When *MoO₂Br₂ → *MoOBr₂ + *O on Mo(321) predosed with hydrogen to 10.8 atoms nm⁻² (slab cell with a surface area of 1.11 nm²) is calculated with RPBE//rev-vdW-DF2 (remark: further bonds break past the saddle), the apparent activation barrier, referenced to the gas-phase reactant is -2.16 eV and the TS energy shift, covered minus clean surface, gas-referenced is 2.03 eV.
We ran optB88-vdW//rev-vdW-DF2 on the cleavage of H₂O* into OH* and H* on the (0001) face of ruthenium predosed with 3.1 Me-amd per square nanometre (1.59 nm² cell, Me-amd: N,N'-dimethylacetamidinate) (remark: the same calculation in rev-vdW-DF2 missed its lab check on clean surfaces' barriers; any barrier to entering the layer is left out) and found that its apparent activation barrier, referenced to the gas-phase reactant is -0.02 eV.
We ran RPBE//rev-vdW-DF2 on the reaction RhCl(CO)2* → RhCl(CO)* + CO* on Rh(111) precovered with 5.0 C2H5 per nm² (1.01 nm² cell) (remark: the saddle has no imaginary mode on a rigid slab) and found that its apparent activation barrier, referenced to the gas-phase reactant is 0.13 eV and its TS energy shift, covered minus clean surface, gas-referenced is 1.79 eV.